Crystal & Space group & Case & Method & Remark & Result \\
\hline
monoclinic hafnium oxide & P2$_{1}$/c & Tc replacing Hf, total magnetic moment 0 μB for q = +3 and 1 μB for q = +2 & DFT-HSE06 & such values missed their lab check & relaxation energy (charge +3, from the geometry of charge +2) 0.82 eV; Huang Rhys factor (charge +3, from the geometry of charge +2) 20; effective phonon energy (charge +3, along the +3/+2 configuration coordinate) 32 meV; relaxation energy (charge +2, from the geometry of charge +3) 0.92 eV; Huang Rhys factor (charge +2, from the geometry of charge +3) 23; effective phonon energy (charge +2, along the +3/+2 configuration coordinate) 32 meV \\
α-quartz silica & - & C interstitial, total magnetic moment 0 μB for q = 0 and 1 μB for q = -1 & HISS & such values missed their lab check & relaxation energy (charge 0, from the geometry of charge -1) 2.34 eV; relaxation energy (charge -1, from the geometry of charge 0) 1.75 eV \\
silicon (Si) & - & substitutional Zn, total magnetic moment 1 μB for q = -1 and 0 μB for q = -2 & DFT-HSE06 & this level is far from its measurements; such values missed their lab check & relaxation energy (charge -1, from the geometry of charge -2) 0.12 eV; Huang Rhys factor (charge -1, from the geometry of charge -2) 5.3; effective phonon energy (charge -1, along the -1/-2 configuration coordinate) 23 meV; relaxation energy (charge -2, from the geometry of charge -1) 0.16 eV; Huang Rhys factor (charge -2, from the geometry of charge -1) 6.0; effective phonon energy (charge -2, along the -1/-2 configuration coordinate) 27 meV \\
gallium nitride (GaN) & - & N-site vacancy, total magnetic moment 0 μB for q = +3 and 1 μB for q = +2 & DFT-r2SCAN & one charge is never the lowest (negative U); one charge would lose its carrier to a band; such values missed their lab check & relaxation energy (charge +3, from the geometry of charge +2) 0.73 eV; Huang Rhys factor (charge +3, from the geometry of charge +2) 32; effective phonon energy (charge +3, along the +3/+2 configuration coordinate) 19 meV; relaxation energy (charge +2, from the geometry of charge +3) 0.87 eV; Huang Rhys factor (charge +2, from the geometry of charge +3) 36; effective phonon energy (charge +2, along the +3/+2 configuration coordinate) 21 meV \\
IGZO (InGaZnO$_{4}$) & P2/m & indium–oxygen divacancy (V$_{In}$–V$_{O}$), In and O sites in an ordered cation arrangement, the In site with 6 O neighbours (mean distance 2.19 Å), the O site with 3 In + 1 Zn (mean distance 2.12 Å), net moment of 1 μB in charge state +2 and 2 μB in charge state +1, taking the metastable configuration of charge state +1 & DFT-r2SCAN & one charge is never the lowest (negative U); a lower electronic state was found; one charge would lose its carrier to a band; such values missed their lab check & relaxation energy (charge +2, from the geometry of charge +1) 0.83 eV; Huang Rhys factor (charge +2, from the geometry of charge +1) 40; effective phonon energy (charge +2, along the +2/+1 configuration coordinate) 16 meV; effective phonon energy (charge +1, along the +2/+1 configuration coordinate) 12 meV; emission width at 0 K (hole capture at charge +1) 0.40 eV \\
4H-SiC & P63mc & Ti on Si's site next to a vacancy of C, on the hexagonal site of C and the quasi-cubic site of Si, net spin 0 μB at charge 0 and 1 μB at charge -1 & DFT-HSE06 & the spin is unsure; a lower electronic state was found; such values missed their lab check & relaxation energy (charge 0, from the geometry of charge -1) 0.47 eV; Huang Rhys factor (charge 0, from the geometry of charge -1) 9.5; effective phonon energy (charge 0, along the 0/-1 configuration coordinate) 43 meV; relaxation energy (charge -1, from the geometry of charge 0) 0.47 eV; Huang Rhys factor (charge -1, from the geometry of charge 0) 9.3; effective phonon energy (charge -1, along the 0/-1 configuration coordinate) 45 meV \\
beta-silicon nitride & - & Sb replacing N, N site with 3 Si ligands, mean bond length 1.74 Å, net spin moment 1 μB when the charge is -1 and 0 μB when it is -2, metastable geometry at charge -2 & DFT-HSE06 & it has rearranged away from the named sites; one charge is never the lowest (negative U); such values missed their lab check & relaxation energy (charge -1, from the geometry of charge -2) 1.60 eV; Huang Rhys factor (charge -1, from the geometry of charge -2) 29; effective phonon energy (charge -1, along the -1/-2 configuration coordinate) 51 meV; relaxation energy (charge -2, from the geometry of charge -1) 1.40 eV; Huang Rhys factor (charge -2, from the geometry of charge -1) 22; effective phonon energy (charge -2, along the -1/-2 configuration coordinate) 59 meV \\
gallium phosphide (GaP) & - & Ru replacing Ga, total magnetic moment 2 μB for q = -1 and 3 μB for q = -2 & DFT-HSE06 & the spin is unsure; such values missed their lab check & relaxation energy (charge -1, from the geometry of charge -2) 0.18 eV; Huang Rhys factor (charge -1, from the geometry of charge -2) 8.9; effective phonon energy (charge -1, along the -1/-2 configuration coordinate) 18 meV; relaxation energy (charge -2, from the geometry of charge -1) 0.17 eV; Huang Rhys factor (charge -2, from the geometry of charge -1) 8.7; effective phonon energy (charge -2, along the -1/-2 configuration coordinate) 18 meV \\
alpha-alumina & - & Ga replacing Al, total magnetic moment 0 μB for q = 0 and 1 μB for q = -1 & DFT-HSE06 & one charge is never the lowest (negative U); such values missed their lab check & relaxation energy (charge 0, from the geometry of charge -1) 2.02 eV; Huang Rhys factor (charge 0, from the geometry of charge -1) 35; effective phonon energy (charge 0, along the 0/-1 configuration coordinate) 52 meV; effective phonon energy (charge -1, along the 0/-1 configuration coordinate) 45 meV; emission width at 0 K (hole capture at charge -1) 0.81 eV \\
cubic diamond (carbon) & - & substitutional As, total magnetic moment 0 μB for q = +1 and 1 μB for q = 0 & DFT-r2SCAN & depends on the cell's size; such values missed their lab check & relaxation energy (charge +1, from the geometry of charge 0) 0.06 eV; Huang Rhys factor (charge +1, from the geometry of charge 0) 1.0; effective phonon energy (charge +1, along the +1/0 configuration coordinate) 63 meV; relaxation energy (charge 0, from the geometry of charge +1) 0.04 eV; Huang Rhys factor (charge 0, from the geometry of charge +1) 0.76; effective phonon energy (charge 0, along the +1/0 configuration coordinate) 50 meV \\
diamond-cubic Ge & Fd-3m & C on Ge's site next to a vacancy of Ge, net spin 0 μB at charge 0 and 1 μB at charge -1 & DFT-HSE06 & the spin is unsure; may be a broken-symmetry spin state; from an extrapolated curve; such values missed their lab check & relaxation energy (charge 0, from the geometry of charge -1) 0.12 eV; Huang Rhys factor (charge 0, from the geometry of charge -1) 11 \\
aluminum nitride (AlN) & - & Sn replacing Al, total magnetic moment 0 μB for q = +1 and 1 μB for q = 0 & DFT-r2SCAN & one charge is never the lowest (negative U); such values missed their lab check & relaxation energy (charge +1, from the geometry of charge 0) 1.14 eV; Huang Rhys factor (charge +1, from the geometry of charge 0) 25; effective phonon energy (charge +1, along the +1/0 configuration coordinate) 40 meV; effective phonon energy (charge 0, along the +1/0 configuration coordinate) 37 meV; emission width at 0 K (hole capture at charge 0) 0.57 eV \\